According to hybrid DFT (HSE06), In$_{2}$GeS$_{4}$ (space group C2/m) has a HSE06 Fermi surface complexity factor for electrons of 2.9, a smallest principal electron effective mass (HSE06) of 0.18 m_e, a largest principal electron effective mass (HSE06) of 0.43 m_e, a smallest HSE06 direct gap between the first and second conduction bands near the band edge of 0.97 eV, an assured N$_{v}$*K* for electrons (HSE06) of 2.8 and an assured DOS mass m$_{d}$* for electrons from HSE06 of 0.53 m_e.
According to DFT (r2SCAN), a (21$\bar{3}$0)-oriented surface of kappa-Hf$_{9}$Mo$_{4}$Co (no spin) has a specific surface energy of 2.41 J m⁻².
According to HSE06+D3, Bi$_{3}$InS$_{6}$ (space group R3m) has a calculated energy gap of 1.27 eV.
At the r2SCAN+rVV10 level, a (210)-oriented surface of Ta$_{5}$W$_{3}$ (space group P4/mmm) shows a specific surface energy of 3.58 J m⁻².
According to DFT (PBEsol), La$_{5}$InTe$_{4}$ (space group I4/m) has a bulk modulus B$_{0}$ of 58 GPa.
At the r2SCAN+D4 level, AlSe (space group R3m) shows a κ$_{L}$ along a at 300 K (BTE, r2SCAN) of 36.76 W/m-K, a κ$_{lat}$,b (300 K, BTE, r2SCAN) of 36.76 W/m-K, a lattice thermal conductivity along [001] at 300 K obtained by solving the BTE with r2SCAN force constants of 1.73 W/m-K, a r2SCAN BTE 4ph share of heat-carrying phonon scattering at T = 300 K of 10.2 %, a mean free path above which phonons carry half of the heat at 300 K (Boltzmann transport, r²SCAN) of 102.5 nm and an average LTC at 300 K excluding isotope scattering, from r2SCAN Boltzmann transport calculations of 28.45 W/m-K.
According to DFT (r2SCAN), Y$_{6}$BeSe$_{5}$ (space group C2/m) has a magnetic moment of 0.00 Bohr magnetons per atom.
At the DFT (r2SCAN) level, a (111)-oriented surface of Fe$_{14}$CoAl (space group Cmmm) shows a specific surface energy of 2.48 J m⁻².
According to DFT (r2SCAN), a (100)-oriented surface of PtSnO$_{4}$ (space group I4$_{1}$md) has a specific surface energy of 1.47 J m⁻².
At the DFT (r2SCAN) level, the tetragonal TbFe2Ge2(001) surface (space group I4/mmm, #139) shows a specific surface energy of 1.64 J m⁻².
According to DFT (r2SCAN), Ti$_{4}$Cd$_{2}$O (space group C2/m) has a width of the photon-energy range with indefinite permittivity of 0.00 eV, a CIE 1976 a,b chroma of 2, a lightness index L* of 77.3, an a* (redness/greenness) of 1, a CIELAB b* of 2 and a lowest principal plasma energy of 1.60 eV.
According to DFT (r2SCAN), Pd$_{3}$Ag$_{4}$ (space group Immm) has a minimum over directions of the phonon-limited resistivity ρ at 300 K (r2SCAN, with SOC correction if any) of 2.02 μΩ-cm.